- Na2PtS2 [Cmc21]: r²SCAN effective e33 along the optimum direction 0.07 C/m², maximum longitudinal piezoelectric coefficient d33* 2.3 pC/N, max. piezo charge constant d (shear mode) 6.3 pC/N, hydrostatic charge coefficient dh (absolute value) 1.5 pC/N, maximum longitudinal g coefficient 20.2 mV m/N, square of the maximum thickness-mode electromechanical coupling factor 0.1 %
- MnSn4Te5 [I4, #79]: r2SCAN+U+rVV10 effective e33 along the optimum direction 0.00 C/m², maximum longitudinal piezoelectric coefficient d33* 0.0 pC/N, max. piezo charge constant d (shear mode) 0.0 pC/N, hydrostatic charge coefficient dh (absolute value) 0.0 pC/N, maximum longitudinal g coefficient 0.0 mV m/N, square of the maximum thickness-mode electromechanical coupling factor 0.0 %
- SnP2Se3S3 [R3, #146]: r2SCAN+rVV10 and r2SCAN effective e33 along the optimum direction 0.12 C/m², maximum longitudinal piezoelectric coefficient d33* 2.3 pC/N, max. piezo charge constant d (shear mode) 10.2 pC/N, hydrostatic charge coefficient dh (absolute value) 1.1 pC/N, maximum longitudinal g coefficient 43.6 mV m/N, square of the maximum thickness-mode electromechanical coupling factor 0.3 %
- LaBiO2S [P3m1]: r²SCAN effective e33 along the optimum direction 1.73 C/m², maximum longitudinal piezoelectric coefficient d33* 18.5 pC/N, max. piezo charge constant d (shear mode) 36.7 pC/N, hydrostatic charge coefficient dh (absolute value) 4.1 pC/N, maximum longitudinal g coefficient 51.0 mV m/N, square of the maximum thickness-mode electromechanical coupling factor 5.7 %
- KNaNbOF5 [Pna21, #33]: r²SCAN effective e33 along the optimum direction 0.15 C/m², maximum longitudinal piezoelectric coefficient d33* 5.6 pC/N, max. piezo charge constant d (shear mode) 9.0 pC/N, hydrostatic charge coefficient dh (absolute value) 3.5 pC/N, maximum longitudinal g coefficient 108 mV m/N, square of the maximum thickness-mode electromechanical coupling factor 1.1 %
- Be2Ge2AsP3 [C2]: r²SCAN effective e33 along the optimum direction 0.18 C/m², maximum longitudinal piezoelectric coefficient d33* 1.1 pC/N, max. piezo charge constant d (shear mode) 1.8 pC/N, hydrostatic charge coefficient dh (absolute value) 0.4 pC/N, maximum longitudinal g coefficient 11.0 mV m/N, square of the maximum thickness-mode electromechanical coupling factor 0.2 %
- AgCuIn2Sn2S8 [Imm2]: r²SCAN effective e33 along the optimum direction 0.18 C/m², maximum longitudinal piezoelectric coefficient d33* 2.3 pC/N, max. piezo charge constant d (shear mode) 4.5 pC/N, hydrostatic charge coefficient dh (absolute value) 0.2 pC/N, maximum longitudinal g coefficient 19.9 mV m/N, square of the maximum thickness-mode electromechanical coupling factor 0.2 %
- La2MgZnSe5 [Cmc21]: r²SCAN effective e33 along the optimum direction 0.25 C/m², maximum longitudinal piezoelectric coefficient d33* 3.1 pC/N, max. piezo charge constant d (shear mode) 4.4 pC/N, hydrostatic charge coefficient dh (absolute value) 2.8 pC/N, maximum longitudinal g coefficient 17.6 mV m/N, square of the maximum thickness-mode electromechanical coupling factor 0.4 %